Calculated properties

rhodium tin antimonide (Rh6SnSb) (Fm-3m)
functional: RPA@r2SCAN
formation enthalpy: -0.3 eV/atom